a Si dangling bond (backed by two N and one O) near the interface of Si4O5N2 on Si(001), 1.9 Å into the amorphous Si4O5N2 from interface 1, total charge 0, reaction: Si-H + H2S → Si-SH + H2 by r²SCAN (remark: one path at one site in one model; an end point may not be fully relaxed; not checked against measurements) => forward activation energy 2.21 eV
a Si dangling bond (backed by two O and one Si) near the interface of SiO2 on Si(110), 1.4 Å into the amorphous SiO2 from interface 1, total charge 0, reaction: Si-Cl + H2O → Si-OH + HCl by RPBE (remark: one path at one site in one model; a higher saddle may be missing; not checked against measurements) => forward activation energy 0.92 eV, barrier height for the reverse reaction 1.02 eV
Si dangling-bond trap with three C back-bonds near the nitridated SiO2/4H-SiC interface on the polar faces, 0.7 Å into the 4H-SiC from interface 1, the Si face, (0001), of 4H-SiC against nitrided SiO2, total charge 0, reaction: Si-H + HCl → Si-Cl + H2 by HISS (remark: one path at one site in one model; not checked against measurements) => forward activation energy 1.38 eV
an N vacancy near the interface of Al2O3 on Al0.25Ga0.75N(0001), 0.9 Å into the Al0.25Ga0.75N from interface 2, the N face, (000-1), of Al0.25Ga0.75N against Al2O3, total charge +2, reaction: H in the N vacancy → the vacancy + H on a nearby anion by r²SCAN (remark: one path at one site in one model; not checked against measurements) => forward activation energy 1.97 eV
Si DB backed by three Si atoms near the Si(001)/HfO2 interface, 0.6 Å into the Si from interface 1, the upper (001) face of Si against HfO2, total charge 0, reaction: Si-H + H2O → Si-OH + H2 by HISS (remark: one path at one site in one model; an end point may not be fully relaxed; not checked against measurements) => forward activation energy 2.08 eV, barrier height for the reverse reaction 1.84 eV, ΔE_rxn 0.25 eV
germanium dangling bond with three silicon neighbors near the interface between SiO2 and relaxed Si0.75Ge0.25(001), 0.5 Å into the Si0.75Ge0.25 from interface 2, total charge 0, reaction: Ge• + H2O → Ge-OH + H by LC-ωPBE (remark: one path at one site in one model; the released atom ends up bonded, not free; not checked against measurements) => forward activation energy 2.07 eV
As dangling bond (backed by one Al, one Ga and one In) near the interface of Al2O3 on As-terminated In0.5Ga0.5As(001), 1.1 Å into the In0.5Ga0.5As from interface 1, the upper As-terminated (001) face of In0.5Ga0.5As against Al2O3, total charge 0, reaction: among the atoms of As• + NH3, a step that breaks As-As and N-H and forms As-H and As-N by r2SCAN+rVV10 (remark: one path at one site in one model; a more direct path may be much lower; not checked against measurements) => forward activation energy 1.11 eV, barrier height for the reverse reaction 0.40 eV
an In dangling bond (backed by two As and two O) near the interface of Al2O3 on In-terminated InAs(001), 1.0 Å into the InAs from interface 1, the upper cation-terminated (001) face of InAs against Al2O3, total charge 0, reaction: In• + HF → In-F + H by r2SCAN+rVV10 (remark: one path at one site in one model; the released atom ends up bonded, not free; an end point may not be fully relaxed; may include a change elsewhere in the stack; the path dips below its start; the reactants have a lower arrangement; a carrier stays in the bands, so the reacting atoms have another charge; not checked against measurements) => forward activation energy 0.30 eV, ΔE_rxn -0.03 eV
Si DB backed by three N atoms near the interface of Si3N4 with the polar faces of Al0.25Ga0.75N, 5.1 Å into the amorphous Si3N4 from interface 2, the N face, (000-1), of Al0.25Ga0.75N against Si3N4, total charge 0, reaction: among the atoms of Si-H + NH3, a step that breaks Si-H, Si-H and N-H and forms Si-H, Si-H and H-N by r²SCAN (remark: one path at one site in one model; a more direct path may be much lower; not checked against measurements) => forward activation energy 1.86 eV, barrier height for the reverse reaction 1.86 eV
Ge DB backed by three Ge atoms near the Ge(001)/GeO2 interface, 0.9 Å into the Ge from interface 1, total charge 0, reaction: Ge-F + H2O → Ge-OH + HF by HSE06 (remark: one path at one site in one model; an end point may not be fully relaxed; HSE06 and r2SCAN have different tops; not checked against measurements) => forward activation energy 0.76 eV, barrier height for the reverse reaction 0.66 eV
oxygen vacancy near the interface between amorphous Al2O3 and SnO(001), 7.6 Å into the SnO from interface 1, total charge 0, reaction: the O vacancy + H2 → 2 H on its cations by HSE06+D3(BJ) (remark: one path at one site in one model; not checked against measurements) => forward activation energy 0.25 eV, barrier height for the reverse reaction 0.99 eV, ΔE_rxn -0.73 eV
near-interface Si dangling bond with Si-Ge, Si-O and Si-Si back bonds in the stack of SiO2 on Si0.5Ge0.5(001) biaxially strained to match Si, 0.7 Å into the Si0.5Ge0.5 from interface 2, total charge 0, reaction: Si-H + H2O → Si-OH + H2 by r²SCAN (remark: one path at one site in one model; an end point may not be fully relaxed; not checked against measurements) => forward activation energy 1.52 eV, barrier height for the reverse reaction 1.44 eV, ΔE_rxn 0.08 eV
a Si dangling bond (backed by two Si and one O) near the interface of HfSiO4 on Si(001), 0.7 Å into the Si from interface 1, the upper (001) face of Si against HfSiO4, total charge 0, reaction: Si-H + HCl → Si-Cl + H2 by HISS (remark: one path at one site in one model; not checked against measurements) => forward activation energy 0.83 eV
an O vacancy near the interface of orthorhombic Hf0.5Zr0.5O2(100) on amorphous Al2O3, 0.0 Å into the amorphous Al2O3 from interface 1, total charge +2, reaction: H in the O vacancy + H on a nearby anion → the vacancy + H2 by HSE06 (remark: one path at one site in one model; not checked against measurements) => forward activation energy 1.15 eV, barrier height for the reverse reaction 0.16 eV, ΔE_rxn 0.98 eV